Al4Te2SeS (space group P3m1), Zn substituting for Al (site 2 of 4), 1 in 16 | PBEsol+D3 (remark: doubtful: it includes the strain energy of another functional's geometry) | substitution energy E_sub: 0.83 eV
trigonal CrMo₃C₂N₂ (space group P-3m1), substitutional O impurity at the N site (ON), 1 in every 8 substituted | DFT-r2SCAN (remark: doubtful) | substitution energy E_sub: -1.34 eV